We ran LDA on a 2D sheet of VMg₂I₆ [C2/m] (2-layer slab) and found that its ionisation energy is 4.6 eV. When a (100)-oriented film of PdMnYSi₂ (thickness: approx. 8 Å) is calculated with PBEsol, the calculated bandgap energy is 0.0 eV. We ran PBEsol on a (110)-oriented film of Al₂RhNb (about 8 Å thick, orientation given in the ordered crystal's axes, with cobalt in place of the outermost aluminum) and found that its density of states within about 0.2 eV of the Fermi energy is 1.125 states/eV per atom, its electron spin polarization in an energy window around E_F is -6.22 % and its maximum local spin moment is 0.390 Bohr magnetons. We ran HSE06 on the (100) surface of Ga2BN2P [Imm2] (8.0 Å film) and found that its calculated E_g^dir is 2.515 eV.